DFT results

[r²SCAN+rVV10] fluorinated m-ZrO2(-111), F areal density 18.0 × 10¹⁴ cm⁻², top Zr atom (originally bonded to 6 F; already out on the surface, 6.4 Å from its lattice site) carrying 3 tfac (the surface has 3 F fewer; tfac = trifluoroacetylacetonate), rebuilt surface geometry, in-plane cell area 1.33 nm² (remark: crowded by its periodic images; includes a rearrangement of the surface; the surface has many rebuilt forms, and lower ones may exist; the surface is metastable, as it has a lower form): Bader charge of the Zr atom = 2.79 e, total Bader charge of the ligands = -1.82 e, outward displacement of the Zr atom = 0.31 Å, length of the Zr atom's shortest bond to the surface = 2.13 Å, number of the Zr atom's remaining bonds to the surface = 2